Within r2SCAN, CdZn3Al8S16 (R3m) is found to have a mean net atomic charge of Cd from Bader analysis of 0.94 e, a mean net atomic charge of Zn from Bader analysis of 0.99 e, a mean net atomic charge of Al from Bader analysis of 2.37 e and a mean net atomic charge of S from Bader analysis of -1.43 e.
ScAsSe (I4/mmm) was studied in r2SCAN, where its V/N equals 20 Å3/atom.